Calculations on a V(Si)⁰ center in ordered Ge₀.₅Si₀.₅C (R3m, #160) (28 atoms per supercell) with r2SCAN+D3(BJ) (remark: doubtful: a label or description may not fit the structure that was computed) yield an average outward relaxation of the first-neighbor shell around the defect of 0.268 Å.
With r2SCAN, we obtain for Zn₃Cd₂S₂Te₃ (R3m, #160) a hole effective mass (harmonic mean over directions) of 0.295 m_0.
With r2SCAN, we obtain for a V(Pt)⁰ center (site 1 of 3) in Pt₅RhY₂ (Pbam, #55) (32-atom simulation cell, with respect to the elemental phases) a formation energy of 1.69 eV.
Calculations on an In(Mg)⁰ center in BiInMg (F-43m, #216) (24-atom simulation cell, with respect to the elemental phases) with LDA (remark: doubtful: it includes the strain energy of another functional's geometry) yield a formation energy of 0.59 eV.
With HSE06, we obtain for a V(P)⁰ center (4-fold site) in AlBP₂ (Pmn2₁, #31) (32-atom simulation cell, with respect to the elemental phases) (remark: doubtful: it includes the strain energy of another functional's geometry) a formation energy of 2.41 eV.
With LDA, we obtain for Sr3WO6 (R-3) a calculated maximum gap around the Fermi energy of 3.197 eV and a calculated highest occupied to lowest unoccupied eigenvalue gap of 3.197 eV.
Calculations on IrFe₅ (P4/mmm, #123) with HSE06 yield a density of states N(E) averaged over approximately E_F ± 0.2 eV of 0.371 states/eV per atom, a degree of spin polarisation around E_F of -40.72 % and a max. atomic spin moment m_s of 3.323 Bohr magnetons.
With PBEsol, we obtain for a V(Sr)⁰ center in BiAuSr (P6₃/mmc, #194) (24-atom simulation cell, with respect to the elemental phases) a formation energy of 3.27 eV.
With r2SCAN, we obtain for the NaCsPo (100) surface (P4/nmm, #129) (t_film = 13.4 Å) a VBM depth below vacuum of 3.85 eV.
Calculations on Zr substituting for Sc (next to 6 Cl) in Sc7NiCl12 (R-3) (1 in 14) with r2SCAN+rVV10 (remark: doubtful: it includes the strain energy of another functional's geometry) yield a ΔE_sub of 1.80 eV.
With PBEsol, we obtain for a neutral Rb interstitial in hcp Rb (P63/mmc) (36-atom cell) a density of states N(E) averaged over approximately E_F ± 0.4 eV of 0.875 states/eV per atom.
With PBEsol+SOC, we obtain for a V(H)⁰ center in BaHSI (P6₃mc, #186) (32 atoms per supercell) (remark: doubtful: differences from other cells or methods may come from unequal k-meshes, smearings or other settings) a max. atomic spin moment m_s of 0.446 Bohr magnetons.
Calculations on SnHf₄S₁₀ (C2/m, #12) with r2SCAN+D3(BJ) yield a hole effective mass (harmonic mean over directions) of 0.836 m_0.
With HSE06, we obtain for the BiMnS₂Cl (010) surface (Pnma, #62) (t_film = 3.8 Å) (remark: not the ground state) a net magnetic moment μ of 1.00 Bohr magnetons per atom.
With LDA, we obtain for AuPt₂Ni₂Sc (Imm2, #44) a density of states N(E) averaged over approximately E_F ± 0.4 eV of 0.870 states/eV per atom.
With TASK, we obtain for the VTi₂Si₆ (001) surface (C222, #21) (t_film = 19.4 Å) a calculated VBM–CBM gap of 0.00 eV.
Calculations on the AuLa₄Br₅ (010) surface (C2/m, #12) (t_film = 6.1 Å) with r2SCAN yield a work function φ of 2.74 eV.
Calculations on the CuRu₂Ti₃ (110) surface (P4/mmm, #123) (t_film = 8.6 Å) with r2SCAN+SOC yield a work function φ of 4.46 eV.
With r2SCAN, we obtain for U2Ni12P7 (P-6) a density of states N(E) averaged over approximately E_F ± 0.4 eV of 0.757 states/eV per atom, a degree of spin polarisation around E_F of 19.65 % and a max. atomic spin moment m_s of 2.025 Bohr magnetons.
Calculations on the SnCs₂Cl₂At₂ (100) surface (I4/mmm, #139) (t_film = 8.3 Å) with PBEsol yield a surface energy per unit area of 0.16 J m-2.
With r2SCAN, we obtain for the VTi₂Ge₆ (001) surface (C222, #21) (t_film = 13.4 Å) a work function φ of 3.95 eV.
With PBEsol, we obtain for Al₂Zn₂Ca (P4/nmm, #129) a density of states N(E) averaged over approximately E_F ± 0.4 eV of 0.346 states/eV per atom.
Calculations on a V(Rb)⁰ center in Hg₂RbF₅ (Immm, #71) (32-atom simulation cell, with respect to the elemental phases) with r2SCAN+D3(BJ)-ATM yield a formation energy of 6.35 eV.
With PBEsol+D3(BJ), we obtain for the Cd₃S₂Te (100) surface (Imm2, #44) (t_film = 4.3 Å) a VBM depth below vacuum of 5.80 eV.